r2SCAN meta-GGA predicts that V4CrFe (P4/mmm) has an interband imaginary permittivity ε″ at 3 eV of 26 and an interband imaginary permittivity ε″ at 5 eV of 9.3.
r2SCAN meta-GGA gives trigonal LaScCu₂Ga₂ (P-3m1) (remark: metallic, and in good metals electrons carry most of the heat) a K/G of 1.68, a longitudinal wave velocity of 4.95 km s⁻¹, a transverse elastic wave velocity vt of 2.85 km s⁻¹, a Debye sound velocity vD of 3.16 km s⁻¹, a ΘD of 351 K and a minimum phonon thermal conductivity of 0.82 W/m-K.
r2SCAN meta-GGA gives tetragonal Fe₂CuGa (I4/mmm) an interband imaginary permittivity ε″ at 0.5 eV of 30, an interband imaginary permittivity ε″ at 0.75 eV of 30, an interband imaginary permittivity ε″ at 1 eV of 30, an interband imaginary permittivity ε″ at 1.25 eV of 23, an interband imaginary permittivity ε″ at 1.5 eV of 20 and an interband imaginary permittivity ε″ at 2 eV of 16.
r2SCAN meta-GGA predicts that orthorhombic Y₆Ru₂In (Immm) has a bare plasma frequency ωpl of 1.52 eV, a Fermi-surface rms average of vF of 1.68 ×10⁵ m/s, a ρλ of 38.9 ×10⁻¹⁶ Ω m², a min. plasma freq. of 1.33 eV, a highest plasma frequency ωp in any direction of 1.62 eV and a resistivity × MFP along the best axis of 34.7 ×10⁻¹⁶ Ω m².
r2SCAN meta-GGA gives hexagonal Y₃NiIn₅ (P-62m) a C11 of 128 GPa, a C12 of 47.0 GPa, a C13 of 50.4 GPa, a C33 of 118 GPa and a C44 of 65.4 GPa.
r2SCAN meta-GGA gives Y6Mg23Zn (Fm-3m) a NN Y–Zn separation of 2.89 Å and a minimum Mg–Mg interatomic distance of 2.92 Å.
r2SCAN meta-GGA gives tetragonal MnPdPt₂ (I4/mmm) a Re εr at 633 nm wavelength of -8.9 and a dielectric loss factor ε″ at 633 nm wavelength of 33.
r²SCAN+rVV10 gives orthorhombic BaLaNiSe₃ (Cmcm) a volume per atom of 27.3 Å^3/atom.